DFT results

one-shot HSE06 on r²SCAN+rVV10 orbitals and geometries predicts that a freestanding (112)-oriented tetragonal ZrO2 (P42/nmc) thin film with a thickness of 8 cation layers (indexed on a 3.6 × 3.6 × 5.2 Å cell, with 3 H2O taken up on each face per 37 Å² cell) (remark: not checked against measurements) has a parent bulk phase energy with the monoclinic (P21/c) bulk set to zero of 96.6 meV per cation.
LDA on r²SCAN+rVV10 geometries gives a substrate-free Hf0.5Zr0.5O2 film with a thickness of 6 cation layers, cut parallel to the (001) plane of the polar Pca21 crystal (polar axis c, Hf and Zr in alternate planes, with 1 × (3 O replaced by 2 N) on each face per 26 Å² cell, faces named by its polarization as cut) (remark: not checked against measurements) a parent bulk phase energy with the monoclinic (P21/c) bulk set to zero of 43.9 meV per cation.
HSE06 on r²SCAN+rVV10 geometries predicts that a free-standing (001) film of 6 cation layers cut from tetragonal (P42/nmc) HfO2 (indexed on a 3.6 × 3.6 × 5.2 Å cell, with 2 NH3 taken up on each face per 25 Å² cell) (remark: not checked against measurements) has a parent bulk phase energy with the monoclinic (P21/c) bulk set to zero of 154.7 meV per cation.